Simulation summary

Formula  Symmetry  Case  Theory  Surface energy [J/m²]
Ti4NbN5  C2/m  (31-2) surface  r2SCAN  1.4